Q: What does HSE give for Pt2SnGeSe2 in P21?
A: The density ρ is 10.50 g/cm^3, the avg. NN distance r_NN is 2.525 angstrom, the lattice parameter a is 6.158 angstrom, the b lattice parameter is 6.128 angstrom, the unit-cell parameter c is 6.201 angstrom and the conventional unit cell angle β is 91.61 °.

Q: What does r2SCAN+D3(BJ) give for Hf2PtSe6Te2V in Pm, monoclinic?
A: The density ρ is 7.491 g/cm^3, the avg. NN distance r_NN is 2.574 angstrom, the lattice parameter a is 6.269 angstrom, the b lattice parameter is 3.761 angstrom, the unit-cell parameter c is 12.52 angstrom and the conventional unit cell angle β is 90.60 °.

Q: What does r²SCAN give for ordered Hf2.5Zr1.5InBi in Imm2, orthorhombic?
A: The density ρ is 11.16 g/cm^3, the avg. NN distance r_NN is 3.068 angstrom, the lattice parameter a is 5.246 angstrom, the b lattice parameter is 10.45 angstrom, the unit-cell parameter c is 9.851 angstrom and the mean Hf–neighbor distance (14 nearest neighbors) is 3.293 angstrom.

Q: What does r²SCAN give for VIr2Te4Se2 in Cm?
A: The density ρ is 8.674 g/cm^3, the avg. NN distance r_NN is 2.590 angstrom, the lattice parameter a is 19.57 angstrom, the b lattice parameter is 3.970 angstrom, the unit-cell parameter c is 5.447 angstrom and the conventional unit cell angle β is 93.09 °.

Q: What does HSE give for GaB4As4Sb in I-4?
A: The density ρ is 5.554 g/cm^3, the avg. NN distance r_NN is 2.136 angstrom, the lattice parameter a is 7.948 angstrom, the unit-cell parameter c is 5.059 angstrom and the mean As–neighbor distance (3 nearest neighbors) is 2.090 angstrom.

Task: estimate the HSE result for As3B4GaPSb in P1, triclinic.
Answer: density ρ 5.255 g/cm^3, avg. NN distance r_NN 2.083 angstrom, lattice parameter a 5.009 angstrom, b lattice parameter 6.085 angstrom, unit-cell parameter c 6.098 angstrom and mean P–neighbor distance (3 nearest neighbors) 1.983 angstrom

Q: What does r2SCAN+D3(BJ) give for S4SeTeW3 in Cm, monoclinic?
A: The density ρ is 8.256 g/cm^3, the avg. NN distance r_NN is 2.448 angstrom, the lattice parameter a is 13.15 angstrom, the b lattice parameter is 3.252 angstrom, the unit-cell parameter c is 10.02 angstrom and the conventional unit cell angle β is 123.7 °.

Q: What does r²SCAN give for ordered CoPtNi2Si1.5Ge0.5 in I4mm, tetragonal?
A: The density ρ is 10.29 g/cm^3, the avg. NN distance r_NN is 2.294 angstrom, the lattice parameter a is 4.913 angstrom, the unit-cell parameter c is 12.03 angstrom, the mean Ge–neighbor distance (9 nearest neighbors) is 2.425 angstrom and the mean Si–neighbor distance (9 nearest neighbors) is 2.411 angstrom.

Task: estimate the HSE result for Hg3SSe3Te2Zn3 in Cm, monoclinic.
Answer: density ρ 6.637 g/cm^3, avg. NN distance r_NN 2.525 angstrom, lattice parameter a 15.74 angstrom, b lattice parameter 4.280 angstrom, unit-cell parameter c 10.20 angstrom and conventional unit cell angle β 105.6 °

Task: estimate the r²SCAN result for ordered Mg0.5Hg4.5BeS3Te3 in Cm, monoclinic.
Answer: density ρ 6.897 g/cm^3, avg. NN distance r_NN 2.488 angstrom, lattice parameter a 7.459 angstrom, b lattice parameter 12.91 angstrom, unit-cell parameter c 14.24 angstrom and conventional unit cell angle β 100.0 °

Q: What does GGA-PBEsol give for Cl4FH3K2V2 in Fmmm, orthorhombic?
A: The density ρ is 2.612 g/cm^3, the avg. NN distance r_NN is 2.203 angstrom, the lattice parameter a is 7.264 angstrom, the b lattice parameter is 7.475 angstrom, the unit-cell parameter c is 16.10 angstrom and the mean F–neighbor distance (2 nearest neighbors) is 1.898 angstrom.

Q: What does GGA-PBEsol give for Fe10GaSn5 in Immm, orthorhombic?
A: The density ρ is 9.093 g/cm^3, the avg. NN distance r_NN is 2.511 angstrom, the lattice parameter a is 6.390 angstrom, the b lattice parameter is 8.228 angstrom, the unit-cell parameter c is 8.487 angstrom and the mean Ga–neighbor distance (12 nearest neighbors) is 2.691 angstrom.

Q: What does r²SCAN give for NiPt3Si8 in Pm-3m, cubic?
A: The density ρ is 7.876 g/cm^3, the avg. NN distance r_NN is 2.402 angstrom, the lattice parameter a is 5.679 angstrom, the mean Ni–neighbor distance (8 nearest neighbors) is 2.373 angstrom and the mean Pt–neighbor distance (8 nearest neighbors) is 2.489 angstrom.

Task: estimate the GGA-PBEsol result for Sr3Mg3Sn2O in P1.
Answer: density ρ 4.244 g/cm^3, avg. NN distance r_NN 2.476 angstrom, lattice parameter a 5.653 angstrom, b lattice parameter 6.704 angstrom, unit-cell parameter c 6.898 angstrom and mean nearest-neighbour distance of Sr 2.627 angstrom

Q: What does r²SCAN give for Hg4Pd5 in I4/mmm, tetragonal?
A: The density ρ is 13.94 g/cm^3, the avg. NN distance r_NN is 2.782 angstrom, the lattice parameter a is 8.666 angstrom, the unit-cell parameter c is 4.233 angstrom and the mean Pd–neighbor distance (12 nearest neighbors) is 2.891 angstrom.

Task: estimate the r²SCAN result for N10Ta3V3 in Amm2, orthorhombic.
Answer: density ρ 7.363 g/cm^3, avg. NN distance r_NN 1.906 angstrom, lattice parameter a 9.964 angstrom, b lattice parameter 3.835 angstrom, unit-cell parameter c 9.865 angstrom and mean Ta–neighbor distance (6 nearest neighbors) 2.063 angstrom

Q: What does r2SCAN+rVV10 give for ordered Mo0.5W0.5O2F2 in C2/m, monoclinic?
A: The density ρ is 5.614 g/cm^3, the avg. NN distance r_NN is 1.791 angstrom, the lattice parameter a is 17.34 angstrom, the b lattice parameter is 5.470 angstrom, the unit-cell parameter c is 5.524 angstrom and the conventional unit cell angle β is 108.6 °.

Q: What does GGA-PBEsol give for Y5GaSe4 in I4/m?
A: The density ρ is 5.872 g/cm^3, the avg. NN distance r_NN is 2.837 angstrom, the lattice parameter a is 9.065 angstrom, the unit-cell parameter c is 5.713 angstrom and the mean Y–neighbor distance (6 nearest neighbors) is 2.864 angstrom.

Task: estimate the r2SCAN+D3(BJ) result for ordered Zr0.5Hf0.5S1.5Te0.5 in Cm, monoclinic.
Answer: density ρ 5.459 g/cm^3, avg. NN distance r_NN 2.592 angstrom, lattice parameter a 25.87 angstrom, b lattice parameter 3.720 angstrom, unit-cell parameter c 6.437 angstrom and conventional unit cell angle β 104.3 °

Q: What does r²SCAN give for C4NZr8 in R-3m, rhombohedral?
A: The density ρ is 6.390 g/cm^3, the avg. NN distance r_NN is 2.296 angstrom, the lattice parameter a is 6.643 angstrom, the unit-cell parameter c is 16.15 angstrom and the mean Zr–neighbor distance (3 nearest neighbors) is 2.300 angstrom.

Task: estimate the r²SCAN result for TaNb2W13 in Amm2.
Answer: density ρ 17.57 g/cm^3, avg. NN distance r_NN 2.751 angstrom, lattice parameter a 6.381 angstrom, b lattice parameter 9.034 angstrom, unit-cell parameter c 9.037 angstrom and mean Ta–neighbor distance (8 nearest neighbors) 2.779 angstrom

Q: What does GGA-PBEsol give for Ni3Fe5 in Cmmm?
A: The density ρ is 8.714 g/cm^3, the avg. NN distance r_NN is 2.463 angstrom, the lattice parameter a is 6.958 angstrom, the b lattice parameter is 7.149 angstrom, the unit-cell parameter c is 3.489 angstrom and the mean Fe–neighbor distance (12 nearest neighbors) is 2.487 angstrom.

Q: What does GGA-PBEsol give for Mn4Ir2Rh4Pt2Al3Ga in Fmm2?
A: The density ρ is 11.89 g/cm^3, the avg. NN distance r_NN is 2.589 angstrom, the lattice parameter a is 8.494 angstrom, the b lattice parameter is 8.497 angstrom, the unit-cell parameter c is 12.05 angstrom and the mean Al–neighbor distance (14 nearest neighbors) is 2.775 angstrom.

Task: estimate the r²SCAN result for Zr3Ti3FeSe2 in P31m.
Answer: density ρ 6.665 g/cm^3, avg. NN distance r_NN 2.606 angstrom, lattice parameter a 7.271 angstrom, unit-cell parameter c 6.868 angstrom and mean Ti–neighbor distance (2 nearest neighbors) 2.526 angstrom

Q: What does r²SCAN give for CrP8Ti in C2, monoclinic (remark: doubtful)?
A: The density ρ is 3.531 g/cm^3, the avg. NN distance r_NN is 2.236 angstrom, the lattice parameter a is 5.292 angstrom, the b lattice parameter is 11.06 angstrom, the unit-cell parameter c is 6.004 angstrom and the conventional unit cell angle β is 111.5 °.

Q: What does r²SCAN give for LaO3Y in R-3, rhombohedral?
A: The density ρ is 5.716 g/cm^3, the avg. NN distance r_NN is 2.279 angstrom, the lattice parameter a is 5.985 angstrom, the unit-cell parameter c is 15.50 angstrom and the mean Y–neighbor distance (6 nearest neighbors) is 2.298 angstrom.

Task: estimate the r²SCAN result for AlPd6 in R-3, rhombohedral.
Answer: density ρ 10.72 g/cm^3, avg. NN distance r_NN 2.712 angstrom, lattice parameter a 7.269 angstrom, unit-cell parameter c 6.758 angstrom and mean Pd–neighbor distance (12 nearest neighbors) 2.753 angstrom

Q: What does HSE give for ordered Cs0.4Na0.4Li0.2Br in C2/m, monoclinic?
A: The density ρ is 3.468 g/cm^3, the avg. NN distance r_NN is 3.030 angstrom, the lattice parameter a is 16.12 angstrom, the b lattice parameter is 4.571 angstrom, the unit-cell parameter c is 11.35 angstrom and the conventional unit cell angle β is 124.7 °.

Task: estimate the r²SCAN result for Sn2GeSiO8 in P2/m.
Answer: density ρ 6.287 g/cm^3, avg. NN distance r_NN 1.876 angstrom, lattice parameter a 4.531 angstrom, b lattice parameter 2.995 angstrom, unit-cell parameter c 9.074 angstrom and conventional unit cell angle β 91.33 °

Task: estimate the GGA-PBEsol result for Ba4H3N3Sr2 in C2/m, monoclinic.
Answer: density ρ 5.112 g/cm^3, avg. NN distance r_NN 2.648 angstrom, lattice parameter a 6.563 angstrom, b lattice parameter 11.47 angstrom, unit-cell parameter c 6.643 angstrom and conventional unit cell angle β 90.71 °

Task: estimate the GGA-PBEsol result for CoFe4Mn4 in I4/mmm, tetragonal.
Answer: density ρ 8.670 g/cm^3, avg. NN distance r_NN 2.387 angstrom, lattice parameter a 8.333 angstrom, unit-cell parameter c 2.770 angstrom, mean Fe–neighbor distance (8 nearest neighbors) 2.407 angstrom and mean Mn–neighbor distance (8 nearest neighbors) 2.395 angstrom

Task: estimate the r²SCAN result for GaMgNi in P-62m, hexagonal.
Answer: density ρ 5.892 g/cm^3, avg. NN distance r_NN 2.569 angstrom, lattice parameter a 7.076 angstrom, unit-cell parameter c 2.978 angstrom and mean Ni–neighbor distance (11 nearest neighbors) 2.674 angstrom